Simulation summary

* bare cubic TaN(100), distorted, Zn atom (bonded to 2 C, and to N and 2 Ta of the surface) of intact adsorbed ZnEt2, coverage 0.65 per nm²: r2SCAN+rVV10 (remark: the thin slab distorts; the surface is metastable, as it has a lower form) d_min(Zn–C) 1.98 Å, distance from Zn to its farthest bonded C neighbor 1.99 Å, d(Zn–N_surf) 2.07 Å, d(Zn–Ta_surf) 2.80 Å, vertical position with respect to the top non-H surface atom prior to adsorption 1.7 Å